[ωB97M-V//ωB97X-D3(BJ)] gas-phase EI fragmentation pathway SiCl(NH3) + e⁻ → Si(NH3) + Cl⁺ + 2e⁻ (remark: not checked against measurements): E_th (thermochemical, 0 K) = 17.39 eV
[DD-RSH-CAM + a hydrogenic model with r²SCAN's band mass] α-GeSe [Pnma], La on Ge's site (remark: less sure for a partly filled d or f shell; this method missed its lab check): ε(+/0) − E_v = 1.29 eV, E_c − ε(+/0) = 0.01 eV
[r²SCAN] tetragonal (P42/nmc) ZrO2 with Al on 6.25% of the cation sites and F on 3.12% of the anion sites, stress-free, one quasi-random Zr30Al2O62F2 cell (remark: not checked against measurements): shortest pseudocubic lattice parameter = 5.077 Å, intermediate pseudocubic lattice parameter = 5.083 Å, largest pseudocubic lattice parameter = 5.233 Å
[a mean-field microkinetic model on rev-vdW-DF2 (worse than guessing on published processes)] thermal ALD of CoSi2 on Si-terminated CoSi2(111) from Co(EtCp)2, then SiH2I2, doses: 10 Pa for 2 s then 100 Pa for 10 s, with 5 s purges (remark: this model missed its lab check; growth from the precursor alone may be false; the model has no sink for the precursor's carbon, so any that stays limits growth; no growth of CoSi2, with solid C favoured; that may be false, as this functional puts deposition too far uphill): net growth per cycle (GPC) of Co at 200 °C = 0.00 atoms/nm², net growth per cycle (GPC) of Si at 200 °C = 0.00 atoms/nm², net growth per cycle (GPC) of Co at 400 °C = 0.068 atoms/nm², net growth per cycle (GPC) of Si at 400 °C = 0.14 atoms/nm²
[LC-ωPBE-D3(BJ)/SMD//B3LYP-D4] H2SO4-mediated Si–N bond cleavage in the Si(NHSiH3)2(OH)-NHSiH3 cluster model of SiN_x in water, 3 further explicit waters, etchant at 1 mol/L, its parts already together, associative path (remark: this method missed its lab check; ωB97M-V's Si-N barriers are far below those from measured etch rates): largest free energy barrier at 25 °C measured from the reactants or any preceding minimum = 24.5 kJ/mol, decadic logarithm of the Eyring–Polanyi rate per bond in s⁻¹ at 25 °C with the pre-formed etchant complex at 1 mol dm⁻³ = 8.5
[RPBE on r²SCAN+rVV10 geometries] one rhodium atom on free-standing monolayer 1H-MoS2 with one molybdenum vacancy (remark: the same calculation in r2SCAN+rVV10 missed its lab check): E_bind at the most favourable binding site, free-atom reference, positive when bound = 8.01 eV, transition-state energy for penetration relative to the free atom = -4.68 eV, energy at the most stable site relative to an adatom on the pristine sheet = -5.66 eV, transition-state energy for passing through the sheet, relative to an adatom on the pristine sheet = -2.33 eV
[RPBE] single Ag adatom on the W(110) surface (remark: the same calculation in r2SCAN+rVV10 missed its lab check on barriers): surface migration energy by the hopping mechanism, easiest direction = 0.159 eV
[RPBE//r²SCAN+rVV10] Mo(110), with half a layer of O in threefold hollows (2×1), after adsorbing 21.5 F per nm², removal of one surface atom as MoF(g), 1.12 nm² cell (remark: not checked against measurements; a rebuilt layer, which a real surface needn't reach; an upper bound): removal energy of the most easily removed site found, with surface species providing any ligands = 4.21 eV
[PBE0-D3(BJ)//ωB97X-D3(BJ)] the gas-phase protolysis MoO2Cl2 + N2H4 → MoO2(NH2NH)Cl + HCl (remark: the same calculation in ωB97M-V missed its lab check on activation energies; the saddle lies below the separated products): activation enthalpy at 298 K relative to the separated reactants on the singlet surface = 6.6 kJ/mol
[RPBE-D3//r²SCAN+rVV10] ZnEt2 adsorbed on a free monolayer of h-BN, coverage 0.74 per nm², intact (remark: not checked against measurements): adsorption energy (negative if bound) = -0.50 eV
[optB88-vdW//rev-vdW-DF2] the reaction Al(acac)(CH3)* → Al(CH3)* + acac* on Rh(111), acac: acetylacetonate (remark: this method puts whole depositions too far uphill): ΔE_r (each adsorbed species calculated separately) = 1.08 eV
[LAK on r²SCAN geometries] amorphous InGaZnO4 of low density (4.75 g/cm³), Zn atom (bonded to 4 O at 1.91 to 2.02 Å), defect-free, quenched sample 2 (remark: such values missed their lab check; a learned potential made the glass): nuclear quadrupole coupling constant C_Q of ⁶⁷Zn = -21.0 MHz
[optB86b-vdW on r²SCAN geometries] Ir [Fm-3m], dissolved Ti (remark: the same calculation in r2SCAN missed its lab check on differences between solutes; this route is in doubt): equilibrium activation energy for diffusion by the vacancy mechanism, relative to its most stable site = 4.46 eV
[transition-state theory on rev-vdW-DF2//r²SCAN+rVV10] bare Ru(0001), reaction EtI → C2H4* + I* + H* (in which further bonds part too; EtI = iodoethane), 1.01 nm² cell, gas at 10 Pa (remark: this method missed its lab check on sticking probabilities; a lower path may exist; a structure isn't fully relaxed; its electronic state is in doubt; other bonds change too): log₁₀ of the net reaction rate per surface site (s⁻¹) at 150 °C, side reactions ignored = 4.3, log₁₀ of the net reaction rate per surface site (s⁻¹) at 250 °C, side reactions ignored = 4.3, log₁₀ of the net reaction rate per surface site (s⁻¹) at 350 °C, side reactions ignored = 4.2, log₁₀ of the net reaction rate per surface site (s⁻¹) at 450 °C, side reactions ignored = 4.2
[ωB97M-V//ωB97X-D3(BJ)] gas-phase dissociation La(OMe)2⁻ → La(OMe)⁻ + OCH3 (remark: not checked against measurements): ΔE_diss(0 K) = 4.84 eV
[r²SCAN+rVV10] freestanding (100)-oriented antipolar Pbca ZrO2 thin film with a thickness of 6 cation layers, indexed on a 10.1 × 5.3 × 5.1 Å cell, with 2 NH3 taken up on each face per 27 Å² cell (remark: not checked against measurements): interlayer relaxation between cation layers 1 and 2 relative to the bulk (numbered from the surface, averaged over both faces) = -1.4 %, interlayer relaxation between cation layers 2 and 3 relative to the bulk (numbered from the surface, averaged over both faces) = 0.1 %, interlayer relaxation between cation layers 3 and 4 relative to the bulk (numbered from the surface, averaged over both faces) = -0.1 %